| compound | space group | functional | remark | formation energy per atom [eV per atom] | observed |
|---|---|---|---|---|---|
| hexagonal Co3Zn | P-6m2 | HSE06 | doubtful: it includes the strain energy of another functional's geometry | -0.02 | - |
| trigonal Mg7Pd2Ag | P3m1 | optPBE-vdW | doubtful: it includes the strain energy of another functional's geometry | -0.33 | - |
| trigonal In2GaPSb2 | P3m1 | r²SCAN | - | -0.24 | - |
| orthorhombic Ba3Au | Cmcm | PET-OMAD-S (machine-learned potential) | doubtful: it relaxed to a cell whose proportions differ from the given one's by over 8% | -0.33 | - |
| monoclinic AlAsO4 | P2_1 | SevenNet-l3i5 (machine-learned potential) | - | -1.97 | AlAsO4 (P3121): formation enthalpy -1431.1 kJ/mol, or -2.4721 eV/atom (298.15 K) |
| rhombohedral MgLa2NbO6 | R-3 | r²SCAN | - | -3.30 | - |
| tetragonal Mg2Ag2In | P4/mbm | PBEsol | - | -0.18 | - |
| Hf2ZrCoNi2Al3 | Amm2 | r²SCAN | - | -0.61 | - |